First-principles data

CdMg2Se2Te (space group #36), uniaxial [100] strain of -1% | WC | cell volume per atom 29.2 Å3/atom
MoSc3 (space group #71) | rMS-RPBEl | cell volume per atom 21.3 Å3/atom